PBE predicts that a (0 1 0)-oriented ordered Ga$_{0.75}$Al$_{0.25}$N surface [Cm] (8.0 Å film) has an ionization energy of 5.74 eV.

r2SCAN+rVV10 predicts that a (100) slab of aluminium antimonide (about 14 Å thick, with P for the outermost Sb) (remark: doubtful) has a density of states within about 0.2 eV of the Fermi level of 0.524 states/eV per atom.

SevenNet-0 (machine-learned potential) predicts that Cd$_{3}$MgO$_{6}$Zn$_{2}$ [P3m1] has a bulk modulus of 104 GPa.

LDA gives 3C-carborundum [F-43m] a lattice constant a of 4.338 Å. In the lab, SiC (F-43m) shows a = 4.36 Å (3C, 298 K).

PBE0@PBE gives the (0001) surface of β-Ge3N4 [P63/m] (6.2 Å film) an electron affinity of 4.57 eV.

PBE+D4 predicts that KNa$_{2}$S$_{4}$Sb [I-42m] has a hole mass (harmonic mean over directions) of 1.063 m_e.

LAK gives the (0001) surface of trigonal Te [P3221] (17.9 Å film) a work function of 4.71 eV. Measurements on Te (A8, P3121) find a work function of 4.76 eV (photoelectric).

PBE+D3(BJ) predicts that N substituting for S (site 6 of 6) in Sn2S3Se [P3m1] (1 in 18) has a lattice constant a of 3.697 Å, a lattice constant c of 23.37 Å, a mean distance from the doped site to its 3 nearest neighbours of 2.217 Å and a change in volume per atom of -1.137 %.

PBEsol gives neutral antisite Co on the Ni sublattice (site 1 of 2) in CoNi$_{3}$ [I4/mmm] (32-atom cell, Ni-rich) a formation energy of 0.01 eV.

AM05 predicts that a (11-20)-oriented gamma-molybdenum monocarbide surface (8.7 Å film) has a work function of 4.19 eV. As measured, MoC (phase not stated) has a work function of 3.8 eV.

r2SCAN predicts that a (1 0 1)-oriented As$_{2}$BaCo$_{2}$ surface [I4/mmm] (11.1 Å film) (remark: doubtful) has a work function of 3.89 eV.

PBE+D3(BJ) gives a sheet of NbOI2 [C2] (1 layer) a formation energy of -1.44 eV/atom.